Computed values

crystal & space group & system & functional & remark & energy of adsorption per fluorine atom from 1/2 F$_{2}$, negative when bound, neglecting zero-point vibrations [eV] \\
\hline
TaP (tantalum phosphide) & I4$_{1}$md & free-standing (001) slab, 1.14 nm thick,, non-symmetric slab, 8 layers of atoms, tantalum-terminated upper face decorated with ordered fluorine adatoms at an areal density of 9 nm⁻² & PBEsol on rescaled r2SCAN geometries & not checked against measurements & -4.90 \\